First-principles data

* tetragonal AlIr3 (I4/mcm), biaxially strained by -1% in the (001) plane: r²SCAN density of states N(E) averaged over approximately E_F ± 0.2 eV 0.645 states/eV per atom, strain energy per atom 4.305 meV atom⁻¹, average of the two in-plane principal stresses (tension taken as positive) -5.262 GPa
* tetragonal Au2Nb3 (I4/mmm), under uniaxial strain of -3% in the [001] direction: WC density of states N(E) averaged over approximately E_F ± 0.2 eV 0.655 states/eV per atom
* cubic NiZn7 (Fm-3m): r²SCAN density of states N(E) averaged over approximately E_F ± 0.2 eV 0.236 states/eV per atom
* monoclinic HgInPb (C2/m): HSE06 density of states N(E) averaged over approximately E_F ± 0.2 eV 0.373 states/eV per atom
* tetragonal AlCuHf4 (P4/mmm), constrained to the Ti4CuAl lattice: GGA-PBEsol density of states N(E) averaged over approximately E_F ± 0.2 eV 0.594 states/eV per atom
* hexagonal AsCHf2 (P63/mmc), biaxially strained by -2% in the (0001) plane: v2-sregTM density of states N(E) averaged over approximately E_F ± 0.2 eV 0.530 states/eV per atom
* trigonal S4Se2SnTa2 (P3m1), biaxially strained by +1.2% in the (0001) plane: r2SCAN+rVV10 density of states N(E) averaged over approximately E_F ± 0.2 eV 0.656 states/eV per atom
* hexagonal BiTe (P63/mmc): WC (remark: doubtful) density of states N(E) averaged over approximately E_F ± 0.2 eV 0.633 states/eV per atom
* NbAg2 (P6/mmm), on the lattice of NbCu2: TPSS density of states N(E) averaged over approximately E_F ± 0.2 eV 0.260 states/eV per atom, avg. Fermi velocity v_F 7.067 10⁵ m/s
* RhPt3 (Pm-3m), +2.4% biaxial strain in the (001) plane, other dimensions held: LAK density of states N(E) averaged over approximately E_F ± 0.2 eV 1.946 states/eV per atom, avg. Fermi velocity v_F 3.111 10⁵ m/s, strain energy per atom 23.13 meV atom⁻¹, average of the two in-plane principal stresses (tension taken as positive) 9.431 GPa
* rhombohedral Si3Ta3W (R3m): TASK density of states N(E) averaged over approximately E_F ± 0.2 eV 0.456 states/eV per atom
* HfNi4Zn (F-43m): GGA-PBEsol density of states N(E) averaged over approximately E_F ± 0.2 eV 0.681 states/eV per atom
* cubic FeGaRhZr (F-43m): vdW-DF3-opt1 density of states N(E) averaged over approximately E_F ± 0.2 eV 0.168 states/eV per atom, avg. Fermi velocity v_F 2.907 10⁵ m/s
* Sc3TiPd4 (I4/mmm): rMS-RPBEl density of states N(E) averaged over approximately E_F ± 0.2 eV 0.830 states/eV per atom
* monoclinic Lu3Ru2Zn4 (C2/m): LDA density of states N(E) averaged over approximately E_F ± 0.2 eV 0.491 states/eV per atom
* WIr4 (I4/m): HSE06 density of states N(E) averaged over approximately E_F ± 0.2 eV 0.627 states/eV per atom